First-principles data

LAK predicts that Mg3Li5 [Cmmm] (remark: doubtful: the cell and its end members may not have kept one structure) has a mixing energy relative to Mg and Li in the P63/mmc structure of -27.03 meV atom⁻¹.

PBEsol predicts that Mg7Li [P-6m2] (remark: doubtful) has a mixing energy relative to Mg and Li in the P63/mmc structure of -15.98 meV atom⁻¹.